Computed values

Q: What does DD-PBE0 on HSE06 geometries give for Al on Ga's site next to Li on Ga's site in wurtzite GaN (space group P63mc) (charge -1, spin 1/2, about C1 symmetry, nucleus: Ga with 4 N at 1.93 to 1.96 Å, 1.94 Å from the atom with the most spin, the lower in isotropic coupling's size of 2 such)?
A: The ⁶⁹Ga nuclear quadrupole coupling eQV_zz/h is 15.2 MHz and the net spin within the atom's Voronoi cell is -0.005 electrons.